{"compound": "m-ZrO2", "system": "Ta incorporated on the Zr sublattice (Ta_Zr), charge 0, spin 1/2, about C1 symmetry, nucleus: O with 1 Ta at 2.05 Å and 2 Zr at 2.05 to 2.17 Å, 2.05 Å from the atom with the most spin", "method": "HSE06", "principal component of A(¹⁷O) with the smallest absolute value [MHz]": -1.48, "oxygen-17 hyperfine interaction tensor eigenvalue with the middle absolute value [MHz]": 6.02, "largest-magnitude principal value of the ¹⁷O hyperfine tensor [MHz]": 6.55, "core-polarization contribution to the ¹⁷O isotropic hyperfine coupling constant [MHz]": 0.22}
{"compound": "α-Al2O3", "space_group": "R-3c, no. 167", "system": "Cd incorporated on the Al sublattice (Cd_Al), charge 0, spin 1/2, about C1 symmetry, nucleus: O with 3 Al at 1.83 to 1.95 Å and 1 Cd at 2.23 Å, 2.67 Å from the atom with the most spin", "method": "HSE06", "principal component of A(¹⁷O) with the smallest absolute value [MHz]": 4.10, "oxygen-17 hyperfine interaction tensor eigenvalue with the middle absolute value [MHz]": 4.14, "largest-magnitude principal value of the ¹⁷O hyperfine tensor [MHz]": -30.0, "core-polarization contribution to the ¹⁷O isotropic hyperfine coupling constant [MHz]": 9.30}
{"compound": "monoclinic HfO2", "space_group": "P21/c, no. 14", "system": "defect pair of In incorporated on the Hf sublattice and S incorporated on the O sublattice (In_Hf–S_O), charge 0, spin 1/2, on the O site with 3 Hf at a mean 2.08 Å, about C1 symmetry, nucleus: O with 4 Hf at 2.15 to 2.24 Å, 2.85 Å from the atom with the most spin", "method": "HSE06", "remark": "this charge is never the stable one", "principal component of A(¹⁷O) with the smallest absolute value [MHz]": -6.53, "oxygen-17 hyperfine interaction tensor eigenvalue with the middle absolute value [MHz]": -6.57, "largest-magnitude principal value of the ¹⁷O hyperfine tensor [MHz]": -24.1, "core-polarization contribution to the ¹⁷O isotropic hyperfine coupling constant [MHz]": 4.72}